Calculated properties

With DFT (PBE), we obtain for Pt₂Cu₃Al₃ (P-6m2) a volume of 15.1 Å³ per atom.

Calculations on RhCu (P-6m2) with DFT (PBEsol) yield a density of states within about 0.4 eV of the Fermi level of 1.267 states/eV per atom, a spin polarisation near the Fermi level of -4.80 % and a largest spin moment on one atom of 0.112 μB.

Calculations on ordered GeS₀.₂₅Se₀.₇₅ (Pmm2) (under an applied pressure of 3 GPa) with rev-vdW-DF2 yield a lattice constant a of 3.922 Å, a lattice constant b of 3.943 Å, a lattice constant c of 10.81 Å, a density of 5.555 g/cm³, a mean distance to the nearest neighbour of 2.489 Å and a shortest distance from Ge to its first shell of neighbours of 2.375 Å.

With PW91, we obtain for HfZrS₃O (Imma) (ordered, space group Imm2, 36% unlike pairs) (remark: doubtful: the gap is so narrow that the bands may be crossed or inverted) a computed band gap of 0.06 eV.

With DFT (PBEsol), we obtain for ordered Ga₀.₅Sc₀.₅N (R3m) a density of 4.618 g/cm³, a mean distance to the nearest neighbour of 1.988 Å, a lattice constant a of 3.305 Å, a lattice constant c of 16.27 Å and a mean distance from the Sc site to its 4 nearest neighbours of 2.062 Å.

Calculations on LiMnSb₂ (P4/nmm) with PET-OMat-S (machine-learned potential) yield a lowest optical phonon at the zone centre (negative if imaginary) of -67.01 cm⁻¹.

Calculations on ordered Ba₀.₅Sr₀.₅TiO₃ (P4/mmm) (-0.8% uniaxial strain parallel to [001]) with PET-MAD-S 1.6 (machine-learned potential) yield an energy relative to the unstrained cell of 0.713 meV/atom and a uniaxial stress, positive in tension of -2.264 GPa.

Calculations on Sn₂Si₄C₅Ge (P3m1) with DFT (PBE) (remark: doubtful: it includes the strain energy of another functional's geometry) yield a formation energy of 0.18 eV per atom.

With HSE06 hybrid DFT, we obtain for Pb₂HfSnO₆ (Pmm2) a computed band gap of 3.88 eV.

With DFT (PBE), we obtain for W2B (I4/mcm) (-2% biaxial strain in the (001) plane) a lattice constant a of 5.470 Å, a lattice constant c of 4.881 Å, a density of 17.21 g/cm³, a mean distance to the nearest neighbour of 2.368 Å, a shortest distance from B to its first shell of neighbours of 2.368 Å and a longest distance from B to its first shell of neighbours of 2.441 Å. Measurements on unstrained W2B (C16, I4/mcm) find a = 5.57, c = 4.75 Å. Measurements on unstrained W2B (tetragonal, I4/mcm) find a density of 17.09 g/cm³ (theoretical (X-ray) density).

Calculations on RuGe (Pm-3m) with r2SCAN meta-GGA yield a density of 10.57 g/cm³, a mean distance to the nearest neighbour of 2.607 Å, a lattice constant a of 3.010 Å and a mean distance from the Ge site to its 8 nearest neighbours of 2.607 Å.

With DFT (PBEsol), we obtain for Au₄C₃ (R-3m) (under an applied pressure of 7.5 GPa) a density of states within about 0.2 eV of the Fermi level of 0.426 states/eV per atom.

Calculations on NbV2MoO6 (R3) with r2SCAN meta-GGA yield a net magnetic moment of 0.30 μB per atom.

Calculations on Sn2S3Se (Imm2) (-0.75% biaxial strain in the (001) plane) with PET-OMat-S (machine-learned potential) yield a volume of 24.9 Å³ per atom.

Calculations on WGeSi (Cm) (biaxial ε∥ = +2%, (001) plane) with DFT (PBE) yield a density of states within about 0.2 eV of the Fermi level of 0.199 states/eV per atom, an energy relative to the unstrained cell of 15.46 meV/atom and a mean in-plane stress, positive in tension of 8.185 GPa.

Calculations on a sheet of InS with DFT-LDA yield an ionization potential of 6.59 eV.

Calculations on ordered Ga₀.₅Al₀.₅As (Pmn2₁) with DFT (PBE) yield a transverse speed of sound in a polycrystal of 3.050 km/s and an elastic Debye temperature of 351.0 K.

Calculations on ordered GaP₀.₈Sb₀.₁As₀.₁ (Pm) with DFT-LDA (remark: doubtful: it includes the strain energy of another functional's geometry) yield a formation energy of -0.32 eV per atom.

Calculations on TaWN₂ (Pmm2) with DFT (PBE) yield a longest distance from W to its first shell of neighbours of 2.218 Å.

Calculations on ordered HgSe₀.₅Te₀.₅ (R3m) (under an applied pressure of 6 GPa) with Stillinger-Weber (force field) (remark: without LO-TO splitting) yield a highest zone-center phonon frequency of 230 cm⁻¹.

With EAM (force field), we obtain for Pd₃Cu (Pmmm) a shear modulus (Hill average) of 48.66 GPa, a Young's modulus (Hill average) of 133.8 GPa, a Poisson's ratio (Hill average) of 0.375, a longitudinal speed of sound in a polycrystal of 4.657 km/s, a transverse speed of sound in a polycrystal of 2.080 km/s and an elastic Debye temperature of 289.0 K.

With HSE06@PBE, we obtain for CdIn₂Se₄ (I-42m) (biaxially strained by +2.4% in the (001) plane, cell otherwise fixed) a computed band gap of 1.46 eV. Experimentally, unstrained CdIn2Se4 (α, P-42m) has a band gap of 1.55 eV (indirect, photoconductivity).

Calculations on CdPbSSe (R3m) (lattice fixed to that of MgPbSSe) with AM05 (remark: without LO-TO splitting) yield a highest zone-center phonon frequency of 215 cm⁻¹.

Calculations on ordered AlP₀.₅As₀.₂₅Sb₀.₂₅ (Cm) (lattice fixed to that of Ga₄P₂AsSb) with DFT (PBEsol) yield a computed smallest direct gap of 0.736 eV.